Calculated properties

Within r2SCAN+rVV10, the previously adsorbate-free (110) face of GaAs loaded with 2.2 HBr per square nanometer (cell area 1.35 nm²) (remark: from a provisional projection) is found to have a pre-modification mean ICOHP of the back bonds to As that survive, at surface Ga that becomes bonded to 1 added Br of -5.45 eV and a back-bond strength as mean ICOHP after modification, intact Ga–As bonds of surface Ga bonded to 1 added Br of -4.87 eV.